- hafnium(IV) oxide (HfO₂) [Pca2₁, #29], pair made of a Mg-on-Hf substitution and a Ta-on-Hf substitution, charge -2, spin 1/2, about C1 symmetry, nucleus: Hf with 7 O at 2.05 to 2.25 Å, 3.56 Å from the atom with the most spin: PBEsol on HSE06 geometries (remark: hardly checked against measurements for such a metal; the electron may be partly the host's own; the isotropic part lacks core polarization) isotropic component of the ¹⁷⁷Hf hyperfine tensor 7.52 MHz, ¹⁷⁷Hf anisotropic hyperfine parameter b (A∥ = a + 2b) -0.26 MHz